- AgPdRhO4 (Imma): r2SCAN meta-GGA field gradient Vzz (Ag) 0.46 ×10²¹ V/m², field gradient's asymmetry (Ag) 0.42, field gradient Vzz (Rh) 2.65 ×10²¹ V/m², field gradient's asymmetry (Rh) 0.03
- Y2Rh6B (Fm-3m): r2SCAN meta-GGA field gradient Vzz (Y) 0.00 ×10²¹ V/m², field gradient Vzz (Rh) -4.48 ×10²¹ V/m², field gradient's asymmetry (Rh) 0.00, field gradient Vzz (B) 0.00 ×10²¹ V/m²
- Sc₈C₃ON₃ (R3̄m): r2SCAN meta-GGA field gradient Vzz (N) -0.95 ×10²¹ V/m², field gradient's asymmetry (N) 0.08, quadrupole coupling size (N) 0.469 MHz, highest NQR line (N) 0.361 MHz
- RbNiCr₂O₈ (P3̄): r2SCAN+U field gradient Vzz (Rb) 1.87 ×10²¹ V/m², field gradient's asymmetry (Rb) 0.10, quadrupole coupling size (Rb) 6.05 MHz, highest NQR line (Rb) 3.03 MHz, field gradient Vzz (Ni) -4.82 ×10²¹ V/m², field gradient's asymmetry (Ni) 0.06
- Fe₂CuGa (I4/mmm): r2SCAN meta-GGA field gradient Vzz (Ga) -4.17 ×10²¹ V/m², field gradient's asymmetry (Ga) 0.00, quadrupole coupling size (Ga) 17.3 MHz, highest NQR line (Ga) 8.63 MHz
- La₈C₃NCl₄ (R3̄m): r2SCAN meta-GGA field gradient Vzz (C) 0.58 ×10²¹ V/m², field gradient's asymmetry (C) 0.11, field gradient Vzz (N) 0.44 ×10²¹ V/m², field gradient's asymmetry (N) 0.00, quadrupole coupling size (N) 0.217 MHz, highest NQR line (N) 0.163 MHz
- SrScSi₄N₇ (P6₃mc): r2SCAN meta-GGA field gradient Vzz (Sr) -0.082 ×10²¹ V/m², field gradient's asymmetry (Sr) 0.00, quadrupole coupling size (Sr) 0.605 MHz, highest NQR line (Sr) 0.101 MHz, field gradient Vzz (Sc) -0.22 ×10²¹ V/m², field gradient's asymmetry (Sc) 0.00
- Y5Mg2Fe2 (Cmce): r2SCAN meta-GGA field gradient Vzz (Mg) -0.99 ×10²¹ V/m², field gradient's asymmetry (Mg) 0.21, quadrupole coupling size (Mg) 4.76 MHz, highest NQR line (Mg) 1.42 MHz, field gradient Vzz (Fe) -3.48 ×10²¹ V/m², field gradient's asymmetry (Fe) 0.24